DFT results

Compound & Space group & System & Functional & Surface energy per unit area [J/m²] \\
\hline
Ir$_7$Tm$_4$Ge$_6$ & #229 & (321) facet & r²SCAN & 2.0 \\